bare Cu(111), (1-ethyl-1,4-cyclohexadiene)(ethylbenzene)ruthenium adsorbed on a full inhibitor layer of 3-hexyne (bound by hexyne → C6H9* + ½ H2; 2.7 per nm²), 1.48 nm² cell / transition-state theory on r2SCAN+rVV10 (remark: not checked against measurements; with estimated vibrations) / lg(k_des/s⁻¹), molecular desorption, T = 150 °C: 11.8
α-cristobalite SiO2(101) with 4.9 single silanols per nm², Mo(CO)6 adsorbed, 1.63 nm² cell / transition-state theory on rev-vdW-DF2//r2SCAN+rVV10 (remark: not checked against measurements) / lg(k_des/s⁻¹), molecular desorption, T = 150 °C: 12.9